{"compound": "Mn5Ga6", "space_group": "Immm", "method": "PBEsol", "lattice parameter a [Å]": 4.043, "lattice parameter b [Å]": 6.154, "unit cell dimension c [Å]": 11.78, "calculated density [g/cm3]": 7.856, "⟨d_NN⟩ [Å]": 2.498}